{"compound": "aqueous conversion of [Ga(C2H8N2)(OH)(H2O)3]²⁺ (octahedral, singlet, ligand bound by 2 amine N) to [Ga(C2H9N2)(OH)2(H2O)2]²⁺ (trigonal bipyramidal, singlet, ligand bound by 1 amine N, protonated at amine N)", "system": "balanced by liquid water; ligand, in any protonation state: ethylenediamine", "method": "ωB97M-V/SMD//B3LYP-D4 with 12 explicit outer waters and a learned potential's vibrations", "remark": "not checked against measurements; unsure by about 10 kJ/mol", "standard Gibbs energy change at 25 °C [kJ mol⁻¹]": 32.0}
{"compound": "gas-phase dissociative ionization e⁻ + Hacnac → CH3C(O)CHC(CH3)NH + CH3⁺ + 2 e⁻", "system": "parent molecule: 4-methylamino-3-penten-2-one", "method": "CCSD(T)//ωB97X-D3(BJ)", "Eth (thermochemical, 0 K) [eV]": 13.11}
{"compound": "chlorine substituting for oxygen in amorphous indium zinc oxide with In:Zn = 1:2", "system": "mean of the values at the individual sites", "method": "HSE", "remark": "a learned potential made the glass; not checked against measurements; the sites that gave a value needn't be typical", "reaction energy for filling the oxygen vacancy with ½Cl2 (charge state 0 → +1, Fermi level at the CBM, negative if favorable) [eV]": -1.66, "reaction energy for filling the oxygen vacancy with ½Cl2 (charge state +2 → +1, Fermi level at the CBM, negative if favorable) [eV]": -1.62}
{"compound": "pre-reaction complex of the gas-phase addition MoO2Cl2 + NH3 → MoO(NH2)(OH)Cl2", "system": "spin singlet", "method": "r²SCAN-D4//ωB97X-D3(BJ)", "remark": "not checked against measurements", "enthalpy change from the free reactants at 298 K [kJ mol⁻¹]": -67.9}
{"compound": "gaseous RuH2(CO)4", "system": "name: tetracarbonyldihydridoruthenium", "method": "ωB97M-V without VV10//ωB97X-D3(BJ)", "dipole moment μ [D]": 1.06}
{"compound": "RuO4 adsorbed on a bare InP(110) slab", "system": "coverage 0.68 per nm², reacted: split into RuO3 (on In and P) and O (on In and P), 1 Ru-O bond opened", "method": "RPBE-D3//r²SCAN+rVV10", "remark": "the same calculation in r2SCAN+rVV10 missed its lab check; other products may be lower", "reaction energy for chemisorption from the gas, with reaction at the surface (negative = exothermic) [eV]": -3.26}
{"compound": "GaN (wurtzite), Zn content 12.5% and Si content 12.5% of cation sites", "system": "fully relaxed, single Ga36Zn6Si6N48 SQS", "method": "r²SCAN+rVV10", "mean basal-plane Born effective charge of Ga (⊥ c) [e]": 2.66, "mean c-axis Born effective charge of Ga [e]": 2.79, "mean basal-plane Born effective charge of Si (⊥ c) [e]": 3.16, "mean c-axis Born effective charge of Si [e]": 3.27, "mean basal-plane Born effective charge of Zn (⊥ c) [e]": 1.88, "mean c-axis Born effective charge of Zn [e]": 2.02}
{"compound": "OH⁻-induced splitting of Si(NH2)3-NHCH3 (SiCN model cluster) at its Si–N bond under aqueous conditions", "system": "3 additional explicit H₂O, etchant at 1 mol L⁻¹, associative reaction path", "method": "ωB97M-V/C-PCM//B3LYP-D4", "remark": "this method missed its lab check; in ωB97M-V/SMD it lies below a neighboring minimum, so is no barrier from that side", "Gibbs free energy of the second transition state (H transfer) relative to the separated reactants at 25 °C [kJ mol⁻¹]": 50.7, "free energy at 25 °C of the third activated complex (cleavage of the Si-N bond) with the separated reactants taken as zero [kJ mol⁻¹]": 26.4}
{"compound": "Pca2₁ HfO2 with 6.25% Bi on cation sites, compensated by vacancies on 1.56% of O sites", "system": "zero external stress, single Hf30Bi2O63 SQS cell, concerted ferroelectric switching by O migration across the cation layers via Pbcm", "method": "r²SCAN+rVV10", "mean displacement of the anion sublattice relative to the cation sublattice [Å]": 0.695, "path-averaged Z* per anion [e]": -2.08}
{"compound": "Ru(0001) surface with a 1/4 ML p(2×2) oxygen adlayer in hcp hollow sites", "system": "C atom (bonded to O and 2 C; one of 2 alike) of intact adsorbed acetylacetone (enol), at a coverage of 0.99/nm²", "method": "RPBE ΔSCF on r²SCAN+rVV10 geometries", "remark": "its lab check passed, but had no case like this", "Fermi-referenced C 1s XPS binding energy calibrated to a single measured peak [eV]": 285.70}
{"compound": "otherwise H-saturated Ge(001)(2×1)", "system": "reaction GeH3* → GeH* + H2(g) (elimination from an adsorbed fragment; the group's H leaves with one of its own H atoms) at the two atoms of one dimer (Ge-GeH3 and Ge-H), surface cell area 2.56 nm²", "method": "transition-state theory on r²SCAN+rVV10", "remark": "not checked against measurements; a higher saddle may lie on the way; the surface rearranged as it relaxed", "log10 of the rate constant in s⁻¹ at 300 °C": -1.4, "log10 of the rate constant in s⁻¹ at 400 °C": 0.8, "log10 of the rate constant in s⁻¹ at 500 °C": 2.4}
{"compound": "a shorted capacitor of tetragonal (P4mm) PbTiO3 (001) between Ir-ended IrAl(001) electrodes", "system": "16 cation planes thick, ending in TiO2 below and PbO above, CsCl-type IrAl strained to fit the film, abrupt single-domain model, polarized toward the top interface", "method": "TASK on r²SCAN+rVV10 geometries", "remark": "the same calculation in HSE06 missed its lab check; the electrode is strained by up to 8.3%", "electron Schottky barrier height with polarization pointing away from the interface [eV]": 0.96, "electron SBH at the interface on the head side of the polarization vector [eV]": 0.88, "hole barrier Φh at the interface with negative bound polarization charge [eV]": 1.59, "hole injection barrier at the electrode to which the polarization points [eV]": 1.68}
{"compound": "2H-MoSe2", "space_group": "P6_3/mmc, hexagonal", "system": "Si_Se, optimal growth conditions for doping, Si at -0.59 eV and Se at -0.98 eV on a chemical-potential scale where the pure elements are 0", "method": "r²SCAN+rVV10 with HSE06 band edges", "remark": "not checked against measurements", "defect formation energy at the valence band maximum (q = 0) [eV]": 2.48, "defect formation energy at the valence band maximum (q = -1) [eV]": 3.07, "E_form (EF at midgap) [eV]": 2.37}
{"compound": "amorphous In-Ga-O with In:Ga = 1:2", "system": "Ga atom (neighbours O at 1.85, 1.86 and 1.89 Å; nearest metal Ga at 2.99 Å; 1.91 Å from the defect) with the most spin in its sphere at an O vacancy (charge +1; the missing O was bonded to 3 Ga; nearest metals Ga at 1.9 Å, Ga at 2.0 Å, Ga at 2.5 Å, In at 3.2 Å and Ga at 3.3 Å)", "method": "r²SCAN", "remark": "a learned potential made the glass; it may ionize in a larger cell; this form is never the stable one in HSE06", "s-orbital spin population in the atom's PAW sphere [electrons]": 0.136, "p contribution to the atom's net spin in its projector augmented-wave (PAW) sphere [electrons]": 0.106, "d-orbital spin population in the atom's PAW sphere [electrons]": 0.001}
{"compound": "gas-phase dissociation ZrEtCl⁺ → ZrCl⁺ + C2H5", "method": "ωB97M-V//ωB97X-D3(BJ)", "remark": "not checked against measurements", "energy change on dissociation at 0 K [eV]": 3.21}
{"compound": "the aqueous conversion of [Zn(C5H7O2)(OH)(H2O)3] (octahedral, singlet, ligand bound by 2 carbonyl O) to [Zn(C5H7O2)(OH)(H2O)2] (trigonal bipyramidal, singlet, ligand bound by 2 carbonyl O)", "system": "balanced by liquid water; ligand, in any protonation state: acetylacetonate", "method": "r²SCAN-D4/SMD//B3LYP-D4 with no outer waters", "remark": "not checked against measurements", "standard Gibbs energy change at 25 °C [kJ mol⁻¹]": -2.2}
{"compound": "4H-SiC", "system": "(H_i–V_C) defect complex, 4H polytype, charge +3, C1 but nearly Cs symmetry, local vibrational mode: the only one", "method": "r²SCAN", "remark": "may lie within the host's longitudinal optical band", "wave number within the harmonic approximation [cm-1]": 990}
{"compound": "bare Ru(0001) versus 4H-SiC(0001), with one H on each top Si atom", "system": "initial uptake of bis(ethylcyclopentadienyl)ruthenium after the inhibitor (dimethylamino)trimethylsilane (100 Pa; a layer with a one-molecule gap in each cell wherever it stays), precursor at 10 Pa", "method": "transition-state theory on r²SCAN+rVV10 (no better than guessing on published processes)", "remark": "this method missed its lab check on sticking probabilities; first steps on ideal surfaces, not a film's selectivity; this approach missed its lab check on selectivity; uptake on H-terminated SiC is rough; uptake on Ru(0001) may be too high", "log10 of the uptake rate on Ru(0001) over that on H-terminated SiC (150 °C)": 38.4, "log10 of the uptake rate on Ru(0001) over that on H-terminated SiC (250 °C)": 31.9, "log10 of the uptake rate on Ru(0001) over that on H-terminated SiC (350 °C)": 27.5}
{"compound": "perovskite BaTiO3 with 3 Hf for Ti in 8 formula units", "system": "one quasi-random cell, stress-free, space group Cm, pseudocubic axes a ≤ b ≤ c, single domain at 0 K and fixed strain", "method": "LDA", "remark": "the same calculation in r2SCAN+rVV10 missed its lab check; the cell is polar, so this may be a frozen ferroelectric's response", "average static permittivity ⟨εs⟩": 47.7, "static dielectric constant ε0 in the a direction": 52.9, "static relative permittivity along the b axis": 45.2, "static permittivity εc": 45.2}
{"compound": "iPrOH adsorbed on diamond(100)-(2×1), with one H on each dimer atom", "system": "coverage 0.99 per nm², intact", "method": "r²SCAN+rVV10", "minimum nonbonded O(ads)···H(surf) distance [Å]": 2.58}
{"compound": "a shorted capacitor of polar (Pca21) Hf0.5Zr0.5O2 (001) between Ti-ended TiN(111) electrodes", "system": "8 cation planes thick, ordered alloy, rock-salt TiN strained to fit the film, abrupt single-domain model, polarization counted from cubic fluorite, with 1/2 O added for each outermost cation at its top interface, polarized toward the top interface", "method": "PBEsol on r²SCAN+rVV10 geometries", "remark": "not checked against measurements; the reference film became distorted at an interface; includes any change in the interface's reconstruction", "uncorrected change in energy on oxygen uptake by the stoichiometric interface, with O2 at 0 K as reference [eV per O added]": -5.07}
{"compound": "gas-phase fragmentation reaction [Ni(CO)2(OH2)]⁺ → [CO]⁺ + Ni(CO)(OH2)", "method": "ωB97M-V//ωB97X-D3(BJ)", "remark": "not checked against measurements; unsure, as CCSD(T) disagrees; the double hybrid and the other functionals disagree", "energy change on dissociation at 0 K [eV]": 8.81}
{"compound": "otherwise H-covered Si(110)", "system": "reaction SiCl3* + H* → SiCl2* + HCl(g) (elimination from an adsorbed fragment; the group's Cl leaves with the other site's H, and its Si atom bonds to that site) at two bonded surface atoms (Ge-SiCl3 and Ge-H), 1.25 nm² cell", "method": "r²SCAN+rVV10", "remark": "the saddle may be that of another motion", "zero-point correction to the activation barrier [eV]": -0.06}
{"compound": "reaction Al(CH3CH(CH2)CH3)2* → Al(CH3CH(CH2)CH3)* + CH3CH(CH2)CH3* on Al-terminated θ-CuAl2(001)", "method": "r²SCAN+rVV10//rev-vdW-DF2", "remark": "this method puts whole depositions too far uphill", "ΔEr (each adsorbed species calculated separately) [eV]": -0.23}
{"compound": "cubic Mo3Si", "space_group": "Pm-3n, cubic", "system": "Si randomly substituted for Mo, concentration 16% on the molybdenum sublattice, 12.0 per 100 sites overall, frozen ions, orientationally averaged", "method": "r²SCAN + Kubo-Greenwood on PBEsol geometries", "remark": "not checked against measurements", "electrical resistivity in the T → 0 limit [μΩ·cm]": 120, "concentration-normalised residual resistivity of the defects [μΩ cm per % of sites]": 10}
{"compound": "dissociative ionization of gaseous SiF2(OH) by electron impact to give SiF2 + OH⁺ + 2 e⁻", "method": "CCSD(T)//ωB97X-D3(BJ)", "remark": "not checked against measurements", "Eth (thermochemical, 0 K) [eV]": 16.33}
{"compound": "NH2/NH-terminated amorphous Si3N4 (4.3 NH2/nm², 4.3 NH/nm²)", "system": "reaction N-H* + HfCl4 → N-HfCl3* + HCl at a full inhibitor layer of 1,2,4-triazole (bound by triazole + NH2* → C2H2N3* + NH3; 3.4 per nm²), less one molecule per cell,, 1.16 nm² supercell, gas pressure 10 Pa", "method": "transition-state theory on r²SCAN+rVV10", "remark": "not checked against measurements; an unconfirmed saddle; its edge-sharing tetrahedra may be unusually reactive; one patch of a glass that a learned potential made; the slab has a lower form; with estimated vibrations", "log₁₀ of the net reaction rate per surface site (s⁻¹) at 150 °C, side reactions ignored": -16.2, "log₁₀ of the net reaction rate per surface site (s⁻¹) at 250 °C, side reactions ignored": -10.7, "log₁₀ of the net reaction rate per surface site (s⁻¹) at 350 °C, side reactions ignored": -7.0}
{"compound": "electron-impact ion-pair formation from gas-phase MoFCl3 giving MoCl3⁺ and F⁻", "method": "CCSD(T)//ωB97X-D3(BJ)", "remark": "not checked against measurements", "Eth (thermochemical, 0 K) [eV]": 10.22}
{"compound": "hydroxylated MgO(111), with 13.1 bridging OH per nm²", "system": "surface O atom (bonded to H and 3 Mg, and to Al of the adsorbate; donating 2 H bonds to O; 0.3 Å above the adsorbate-free surface's top heavy atom) beside intact adsorbed AlMe2Cl, coverage 1.09 per nm²", "method": "r²SCAN on r²SCAN+rVV10 geometries", "Bader charge on O in the ground state [e]": -1.55, "Bader charge of O with the core hole (hole charge included) [e]": -0.97}
{"compound": "the gas-phase ion-pair formation e⁻ + SBr → S⁺ + Br⁻ + e⁻", "method": "ωB97M-V//ωB97X-D3(BJ)", "remark": "not checked against measurements", "Eth (thermochemical, 0 K) [eV]": 9.65}
{"compound": "gas-phase dissociative electron attachment e⁻ + TaF5(OMe2) → TaF5⁻ + Me2O", "method": "B2GP-PLYP-D3(BJ)//ωB97X-D3(BJ)", "remark": "not checked against measurements", "Eth (thermochemical, 0 K) [eV]": 0.09}
{"compound": "gas-phase reaction ZnH(vinyl) → ZnH2 + C2H2", "method": "r²SCAN-D4//PBE0-D3(BJ)", "remark": "not checked against measurements", "enthalpy of activation at 298 K (one step) [kJ mol⁻¹]": 210.8}